Q: What does RPBE give for nickel monosilicide (NiSi) (Pnma, orthorhombic) (MnP-type structure, axes b < a < c, in hydrostatic tension) (remark: not checked against measurements; not well converged with the k-mesh, so an early peak may not be real; in r2SCAN an instability sets in before the peak)?
A: The theoretical isotropic tensile strength σth (first peak in true stress) is 22.2 GPa and the nominal mean linear strain at the stress peak is 11 %.